Sc2Mg2Ag3Zn in P-4m2 was studied in r²SCAN, where its ρλ along the worst axis equals 12.9 ×10⁻¹⁶ Ω m². WAl in P4/nmm, #129 was studied in r²SCAN, where its ρλ along the worst axis equals 30.5 ×10⁻¹⁶ Ω m². NdPdGe2 in Cmcm, #63 was studied in r²SCAN, where its ρλ along the worst axis equals 29.9 ×10⁻¹⁶ Ω m². Mn2Ni5Ge in Pbam, #55 was studied in r²SCAN, where its ρλ along the worst axis equals 21.3 ×10⁻¹⁶ Ω m² and its current spin polarization equals 84 %.